Computed values

Q: What does rev-vdW-DF2 give for F_ad on the (111) face of Pt (F areal density 2.1 nm⁻², minimum-energy site)?
A: The maximum host-atom displacement is 0.06 angstrom and the elastic strain energy stored in the host lattice is 0.03 eV.